Calculated properties

At the MACE-MPA-0 (machine-learned potential) level, a Mn atom occupying a Ni lattice site in Ni$_2$B (nickel boride) in I4/mcm, no. 140 (1 out of 16) shows a substitution energy E$_{sub}$ of -0.1 eV. According to DFT (r2SCAN), a Pd atom occupying a Ni lattice site in Fe-Pt-Ni compound FePtNi$_2$ in P4/mmm, no. 123 (1 out of 16) (remark: doubtful: it includes the strain energy of another functional's geometry) has a substitution energy E$_{sub}$ of 0.2 eV. At the DFT-PBEsol level, a Sb atom occupying a Ge lattice site in SrMgGe (strontium magnesium germanide) in Pnma, no. 62 (1 out of 8) shows a substitution energy E$_{sub}$ of -0.4 eV. At the hybrid DFT (HSE06) level, a C atom occupying an O lattice site in cubic TiSrO$_3$ in Pm$\bar{3}$m, no. 221 (1 out of 24) (remark: doubtful: it includes the strain energy of another functional's geometry) shows a substitution energy E$_{sub}$ of 8.8 eV. At the MACE-MPA-0 (machine-learned potential) level, Pd substituting for Al (next to 9 Al and 3 Mn) in γ2-Mn5Al8 in R3m (1 in 16) shows a substitution energy E$_{sub}$ of -1.3 eV. At the DFT-PBEsol level, a Bi atom occupying a Ge lattice site in Ti$_2$HfGeO$_8$ in Pmm2, no. 25 (1 out of 4) shows a substitution energy E$_{sub}$ of 3.0 eV. According to DFT (r2SCAN), S substituting for N (next to 1 B) in La2YNi2B2N3 in I4/mmm (1 in 15) has a substitution energy E$_{sub}$ of 1.2 eV. According to DFT-PBEsol, a Cd atom occupying an Al lattice site in Ca$_2$AlO$_4$ (calcium aluminum oxide) in I4/mmm, no. 139 (1 out of 5) has a substitution energy E$_{sub}$ of 7.6 eV.